CuSb<sub>2</sub>Sn [I-42d], V<sub>Sb</sub><sup>×</sup> center, 32-atom cell, μ<sub>i</sub> = μ<sub>i</sub>(pure element) by DFT-PBEsol -> energy of formation 1.8 eV
ReW2Mo2S9Te [#8] by HSEsol -> net magnetization 0.1 Bohr magnetons per atom
N<sub>3</sub>V<sub>4</sub> [I4/mmm], Ti<sub>V</sub> center (5-fold site), 1-in-20 replacement by r2SCAN+rVV10 -> D(E) averaged from about 0.4 eV below to about 0.4 eV above E<sub>F</sub> 0.594 states/eV per atom
Ti4C2SSe [P-6m2] by DFT (LDA) -> D(E) averaged from about 0.4 eV below to about 0.4 eV above E<sub>F</sub> 0.320 states/eV per atom
Co<sub>3</sub>Mn<sub>2</sub>Ta [Cmmm], (010) surface, 18.5 Å thick by DFT-r2SCAN -> WF 4.8 eV
B2 AlNi, Ru<sub>Ni</sub> center, 1-in-16 replacement by LAK (remark: doubtful: it includes the strain energy of another functional's geometry) -> substitution energy -0.4 eV
Ti4InBiN2 [P-6m2], (11-20) surface, 6.4 Å film by DFT-PBEsol -> WF 3.7 eV
Sb<sub>2</sub>SiZr<sub>6</sub> [P31m], Nb<sub>Zr</sub> center (12-fold site), 1-in-18 replacement by r2SCAN+SOC (remark: doubtful: it includes the strain energy of another functional's geometry) -> substitution energy 0.7 eV
MoRhTaTi [F-43m], Mn<sub>Mo</sub> center, 1-in-8 replacement by DFT-PBEsol -> substitution energy 0.3 eV
CoInRhTi [I-4m2], Rh<sub>Ti</sub><sup>×</sup> center, 32-atom supercell by DFT-PBEsol -> D(E) averaged from about 0.4 eV below to about 0.4 eV above E<sub>F</sub> 0.679 states/eV per atom, total spin magnetic moment of the cell 0.000 Bohr magnetons, maximum local spin moment 1.131 Bohr magnetons
Tl2MnBr6 [Fm-3m] by PET-OMat-S (machine-learned potential) -> E<sub>f</sub> -0.9 eV per atom
Nb<sub>2</sub>Ta<sub>2</sub>W<sub>5</sub> [Immm] by DFT-r2SCAN -> D<sub>calc</sub> 16.21 g/cc, mean NN distance 2.758 Å, a 3.211 Å, b-axis lattice constant 9.671 Å, unit-cell parameter c 9.676 Å, mean bond length at the Nb site for 14-fold coordination 2.987 Å
Ag<sub>2</sub>Pd [Pnma] by r2SCAN+SOC -> D(E) averaged from about 0.4 eV below to about 0.4 eV above E<sub>F</sub> 0.320 states/eV per atom
BCuSe<sub>2</sub> [Pna2<sub>1</sub>], (010) surface, 11.0 Å thick by DFT-HSE06 -> surface formation energy 0.2 J m⁻²
Mo<sub>5</sub>Ti<sub>3</sub> [C2/m], (010) surface, 4.5 Å thick by r2SCAN+D3(BJ)-ATM -> D(E) averaged from about 0.2 eV below to about 0.2 eV above E<sub>F</sub> 1.508 states/eV per atom
AlCuMnPt [F-43m], (110) surface, 10.6 Å thick by DFT-PBEsol -> net magnetization 1.0 Bohr magnetons per atom
Cd<sub>6</sub>SSe<sub>4</sub>Te [C222] by PET-OMat-S (machine-learned potential) -> Voigt–Reuss–Hill shear modulus 14.79 GPa, Young's modulus (Voigt–Reuss–Hill average) 39.91 GPa, highest Γ-point phonon frequency of the simulation cell 243.0 cm⁻¹, mixing energy relative to Cd<sub>3</sub>Se<sub>2</sub>Te and Cd<sub>3</sub>Se<sub>2</sub>S in the I-4m2 structure 1.842 meV/atom, VRH Poisson's ratio 0.349, longitudinal sound velocity v<sub>l</sub> (polycrystalline) 3.485 km/s
K<sub>2</sub>Mg<sub>2</sub>O<sub>7</sub>Si<sub>2</sub> [P-31m], V<sub>Si</sub><sup>×</sup> center, 39-atom cell, μ<sub>i</sub> = μ<sub>i</sub>(pure element) by optB86b-vdW (remark: doubtful: it includes the strain energy of another functional's geometry) -> energy of formation 14.4 eV
Co2Ag2Cu [R3m] by DFT-PBEsol -> B<sub>0</sub> 160 GPa
Co<sub>2</sub>FeNi [R3m], (11-20) surface, 7.4 Å thick by BLYP -> calculated electronic band gap 0.0 eV
Li<sub>3</sub>O<sub>4</sub>Ta [C2/m] by DFT-PBEsol -> a 9.800 Å, b-axis lattice constant 3.034 Å, unit-cell parameter c 5.112 Å, D<sub>calc</sub> 5.944 g/cc, mean NN distance 1.989 Å, mean bond length at the Ta site for 6-fold coordination 1.998 Å
S<sub>8</sub>Ta<sub>2</sub>VW [P-6m2], Bi<sub>Ta</sub> center, 1-in-6 replacement by DFT-r2SCAN (remark: doubtful: it includes the strain energy of another functional's geometry) -> substitution energy 5.5 eV
Ge<sub>3</sub>HfLa<sub>2</sub>Rh<sub>4</sub> [P-4m2], Hf<sub>Rh</sub><sup>×</sup> center (site 2 of 3), 30-atom cell, μ<sub>i</sub> = μ<sub>i</sub>(pure element) by PET-MAD-S 1.6 (machine-learned potential) -> energy of formation 1.4 eV
Ti4MoC5 [R-3m], Zr substituting for Ti (site 1 of 2), 8.33% Zr by OFR2 (remark: doubtful: the cell may not be fully relaxed) -> D(E) averaged from about 0.4 eV below to about 0.4 eV above E<sub>F</sub> 0.267 states/eV per atom
In3GaSb3As [Pm] by DFT-r2SCAN (remark: doubtful: this method may have relaxed the cell to another structure than the given one) -> E<sub>f</sub> -0.2 eV per atom
Au<sub>3</sub>In<sub>3</sub>PdSn<sub>3</sub> [P3m1], (11-20) surface, 4.4 Å thick by DFT-r2SCAN -> D(E) averaged from about 0.2 eV below to about 0.2 eV above E<sub>F</sub> 0.516 states/eV per atom
AsBrCd<sub>3</sub>Cl<sub>2</sub> [Pm], Te<sub>Cl</sub> center (2-fold site), 1-in-8 replacement by mBEEF -> calculated widest band gap in the vicinity of the Fermi level 1.164 eV, calculated energy gap between occupied and unoccupied states 0.076 eV
As<sub>2</sub>Ba<sub>2</sub>MnO<sub>8</sub> [P-1], Sn<sub>As</sub> center, 1-in-4 replacement by DFT-PBEsol -> total spin magnetic moment of the cell 9 Bohr magnetons, maximum local spin moment 3.958 Bohr magnetons
CoPt3Ni3 [R3m] by EAM (force field) -> V/N 13 Å3/atom
AlNb<sub>2</sub>V<sub>3</sub> [R-3m], W<sub>V</sub> center, 1-in-12 replacement by r2SCAN+SOC -> D(E) averaged from about 0.4 eV below to about 0.4 eV above E<sub>F</sub> 0.993 states/eV per atom
1T-S<sub>2</sub>Ta, In<sub>Ta</sub> center, 1-in-9 replacement by rVV10 -> D(E) averaged from about 0.4 eV below to about 0.4 eV above E<sub>F</sub> 0.463 states/eV per atom
Al<sub>2</sub>GeSe [I-42d], (110) surface, 10.1 Å thick by DFT-r2SCAN -> electron affinity 4.4 eV